First-principles data

With r²SCAN, we obtain for CsKMn2N4 (space group F-43m, cubic) a theoretical band gap E_g of 0.0 eV. Calculations on KIrSe2 (space group R-3m, rhombohedral) with HSE06 yield a theoretical minimum direct energy gap of 2.14 eV. With r²SCAN, we obtain for La2AlO3N (space group I4mm, tetragonal) a cell volume per atom of 13 Å³ per atom. Calculations on Sc2ZrAs2 (space group P4/mbm, tetragonal) with r²SCAN yield a ΔE_f of -1.2 eV/atom. With r²SCAN, we obtain for ScNi3B (space group Pm-3m) a magnetic moment per atom of 0.0 Bohr magnetons per atom. Calculations on K3Na2Mn5O10 (space group Pmmn, orthorhombic) with r²SCAN+U+rVV10 yield a highest magnetic moment on any atom of 3.31 μB, a magnetisation μ_0M of 0.00 T and an energy of the lowest non-ferromagnetic order relative to the ferromagnetic state of -64 meV per magnetic atom. With r²SCAN+D4, we obtain for CH3PCl3 (space group P1, triclinic) a theoretical minimum direct energy gap of 3.45 eV. Calculations on VPt2Zn (space group P4/mmm, tetragonal) with r²SCAN yield a magnetic moment per atom of 0.0 Bohr magnetons per atom. With r²SCAN, we obtain for RaGe2 (space group I41/amd, tetragonal) a magnetic moment per atom of 0.0 Bohr magnetons per atom. Calculations on RaBa2Sb2 (space group Pnma, orthorhombic) with r²SCAN+rVV10 yield a ΔE_f of -1.2 eV/atom. With r²SCAN, we obtain for skutterudite IrP3 (space group Im-3) a magnetic moment per atom of 0.0 Bohr magnetons per atom. With r²SCAN, we obtain for NiTcO2(OH)2 (space group Fdd2, orthorhombic) a cell volume per atom of 8 Å³ per atom.